1. C40 tantalum disilicide: optB88-vdW heat of formation -0.3 eV/atom [measured: formation enthalpy -28 kcal/mol (approximate value)]
2. Cd1 Ga2 Sc3 [P4/mmm]: r2SCAN heat of formation -0.6 eV/atom
3. C1 Ge3 Hf1 Si3 [Pmm2]: MACE-MPA-0 (machine-learned potential) heat of formation 0.1 eV/atom
4. Ag1 Pb2 S4 Y1 [P2/m]: TM heat of formation -1.0 eV/atom
5. Si1 Sn1 Ti4 [C2/m]: PET-OMAD-S (machine-learned potential) heat of formation -0.4 eV/atom
6. Sn3 Tl7 [C2/m]: HSE06 heat of formation 0.1 eV/atom
7. Ag1 Cu1 S4 Sb2 [I-42m]: SevenNet-l3i5 (machine-learned potential) heat of formation -0.1 eV/atom
8. CaAsS3 [R-3]: PET-OMAD-S+D3(BJ) (machine-learned potential) heat of formation -0.9 eV/atom